Q: What does HSE06 give for Pt2NiRu3 intermetallic [No. 160] (fixed Pt2NiAl3 cell)?
A: The density of states within about 0.2 eV of the Fermi level is 0.610 states/eV per atom.

Task: estimate the r²SCAN result for Sr3RuO6 [C2/m] (-0.5% uniaxial strain along [100]).
Answer: density of states within about 0.2 eV of the Fermi level 0.439 states/eV per atom, spin polarisation near the Fermi level 100 %, largest spin moment on one atom 1.442 μB, energy relative to the unstrained cell 0.184 meV/atom and uniaxial stress, positive in tension -0.717 GPa

Task: estimate the r²SCAN result for tungsten titanium tantalum carbide (W2TiTa2C5) [No. 160] (fixed Cr2TiTa2C5 cell) (remark: doubtful).
Answer: density of states within about 0.2 eV of the Fermi level 0.350 states/eV per atom

Q: What does r²SCAN give for β′-RuTa (+0.75% [001] uniaxial strain)?
A: The density of states within about 0.2 eV of the Fermi level is 0.927 states/eV per atom, the mean Fermi velocity is 5.141 10⁵ m/s, the energy relative to the unstrained cell is 0.566 meV/atom and the uniaxial stress, positive in tension is 1.594 GPa.

Task: estimate the PBEsol result for FeMn4N2Sn2V [No. 139] (fixed Mn4VFeGe2N2 cell) (remark: doubtful).
Answer: density of states within about 0.2 eV of the Fermi level 0.692 states/eV per atom, spin polarisation near the Fermi level -8.29 % and largest spin moment on one atom 1.009 μB

Task: estimate the rMS-RPBEl result for CHfN4Zr4 [No. 160].
Answer: density of states within about 0.2 eV of the Fermi level 0.308 states/eV per atom

Task: estimate the vdW-DF result for CoAuSn2 intermetallic [No. 164].
Answer: density of states within about 0.2 eV of the Fermi level 0.713 states/eV per atom, mean Fermi velocity 5.080 10⁵ m/s, shear modulus (Hill average) 32.14 GPa, Young's modulus (Hill average) 85.40 GPa, elastic constant C11 120.2 GPa and elastic constant C12 66.14 GPa

Task: estimate the HSE06 result for NdPd2Sn2 intermetallic [No. 139] (fixed NdPd2Ge2 cell) (remark: doubtful: the cell isn't fully relaxed).
Answer: density of states within about 0.2 eV of the Fermi level 0.356 states/eV per atom, spin polarisation near the Fermi level -2.27 % and largest spin moment on one atom 3.059 μB

Q: What does BEEF-vdW give for lead chromium fluoride (PbCrF6) [No. 166] (fixed PbRhF6 cell)?
A: The density of states within about 0.2 eV of the Fermi level is 0.816 states/eV per atom, the spin polarisation near the Fermi level is 100 % and the largest spin moment on one atom is 1.968 μB.

Q: What does AM05 give for Sc2Ni3Cu3 [R32]?
A: The density of states within about 0.2 eV of the Fermi level is 0.590 states/eV per atom.

Task: estimate the MS0 result for Al3CoIrNiZr3 [No. 174] (+3.6% biaxial strain parallel to (0001)).
Answer: density of states within about 0.2 eV of the Fermi level 0.425 states/eV per atom

Task: estimate the LDA result for Fe7Mn intermetallic [No. 47].
Answer: density of states within about 0.2 eV of the Fermi level 1.210 states/eV per atom, spin polarisation near the Fermi level 48.21 % and largest spin moment on one atom 2.197 μB

Task: estimate the PBEsol result for L10 NiPd [P4/mmm].
Answer: density of states within about 0.2 eV of the Fermi level 1.619 states/eV per atom, mean Fermi velocity 2.751 10⁵ m/s, spin polarisation near the Fermi level -74.52 %, shear modulus (Hill average) 81.78 GPa, Young's modulus (Hill average) 217.0 GPa and elastic constant C11 320.1 GPa

Task: estimate the PBEsol result for Ba2F2IrNb2Rh [No. 115].
Answer: density of states within about 0.2 eV of the Fermi level 0.926 states/eV per atom

Task: estimate the BEEF-vdW result for hafnium tantalum vanadium oxide (HfTaV2O6) [No. 146] (remark: not the ground state).
Answer: density of states within about 0.2 eV of the Fermi level 0.211 states/eV per atom, spin polarisation near the Fermi level -78.62 % and largest spin moment on one atom 2.362 μB

Task: estimate the rev-vdW-DF2 result for CaIr2In7 intermetallic [No. 139].
Answer: density of states within about 0.2 eV of the Fermi level 0.557 states/eV per atom